Ce-doped polar orthorhombic HfO₂ (Pca2₁) with Ce on 6.25% of cation sites, (001) film at -2% biaxial strain, one quasi-random Hf30Ce2O64 cell by r2SCAN+rVV10 => ECN of Ce 6.7, average bond length of Ce 2.243 Å, ECN of Hf 6.8, average bond length of Hf 2.118 Å, ECN of O 3.4, average bond length of O 2.121 Å
Ce-doped polar orthorhombic Hf₀.₅Zr₀.₅O₂ (Pca2₁) with Ce on 6.25% of cation sites, (001) film at +1% biaxial strain, one quasi-random Hf15Zr15Ce2O64 cell by r2SCAN+rVV10 => ECN of Ce 6.7, average bond length of Ce 2.273 Å, ECN of Hf 6.7, average bond length of Hf 2.142 Å, ECN of Zr 6.7, average bond length of Zr 2.154 Å
ZrO₂ in the antipolar Pbca structure with a cation-site Ce doping level of 6.25%, clamped to the polar phase's (111) plane at -3% biaxial strain, in its own lowest orientation, one quasi-random Zr30Ce2O64 cell by r2SCAN+rVV10 => ECN of Ce 6.7, average bond length of Ce 2.240 Å, ECN of Zr 6.8, average bond length of Zr 2.130 Å, ECN of O 3.4, average bond length of O 2.133 Å
antipolar orthorhombic (Pbca) HfO2 with Ce on 12.5% of the cation sites, with the dopants filling adjacent cation planes in turn, normal to the polar phase's a axis, stress-free, Hf28Ce4O64 cell by r2SCAN+rVV10 => ECN of Ce 6.8, average bond length of Ce 2.265 Å, ECN of Hf 6.8, average bond length of Hf 2.139 Å, ECN of O 3.4, average bond length of O 2.149 Å